[hybrid DFT (HSE06)] Sc2Ti2O7 (space group C2/m): net magnetization = 0.0 μB per atom
[hybrid DFT (HSE06)] Sc2Ni2SnTe (space group P-4m2): net magnetization = 0.0 μB per atom
[DFT (r2SCAN)] Zn5As2S10 (space group C222): net magnetization = 0.0 μB per atom
[hybrid DFT (HSE06)] Ga2Sr2O5 (space group Ima2, no. 46): net magnetization = 0.0 μB per atom
[DFT (r2SCAN)] SnCo3Hf3Sb2 (space group Imm2, no. 44) (remark: the magnetic order is undecided): net magnetization = 0.0 μB per atom
[DFT (r2SCAN)] Nb3Ta2Cs5O10F10 (space group Cm, no. 8): net magnetization = 0.0 μB per atom
[DFT (r2SCAN)] Th3Sb4 (space group I-43d, no. 220): net magnetization = 0.0 μB per atom
[DFT (r2SCAN)] Fe2BaN2 (space group Pmmn, no. 59): net magnetization = 0.0 μB per atom
[hybrid DFT (HSE06)] CuIrHf2Ge2 (space group I-42d, no. 122): net magnetization = 0.0 μB per atom
[r2SCAN+rVV10] Ir3Li4F (space group P63/mmc, no. 194): net magnetization = 0.0 μB per atom
[rev-vdW-DF2] W2Sr3O3N4 (space group Fmm2, no. 42): net magnetization = 0.0 μB per atom
[r2SCAN+U] MoFeO3 (space group R3c, no. 161) (remark: the magnetic order is undecided): net magnetization = 0.0 μB per atom
[r2SCAN+rVV10] ZrAlTe (space group P4/nmm, no. 129): net magnetization = 0.0 μB per atom
[r2SCAN+rVV10] V2CoNa2RbO8 (space group P-3m1, no. 164): net magnetization = 0.0 μB per atom
[HSE06+D3] SnONH (space group P21/m, no. 11): net magnetization = 0.0 μB per atom
[rev-vdW-DF2] Sn2In4ZnCdAs8 (space group P-4, no. 81): net magnetization = 0.0 μB per atom